DFT results

DFT-PBEsol gives GdNbO4 (I41/a) (+2.4% biaxial strain in the (001) plane, other dimensions held) a nearest-neighbor distance averaged over all atoms of 1.966 Å, a shortest Nb–neighbor distance in the first coordination shell of 1.879 Å and a longest Nb bond length in the first coordination shell of 1.879 Å.